Calculated properties

We ran r2SCAN on NaCl-type calcium monoselenide and found that its computed Eg is 2.52 eV. Measurements on CaSe (Fm-3m) find a band gap of 3.85 eV (NaCl type, single crystal, 2 K, indirect, X conduction band to Gamma valence band).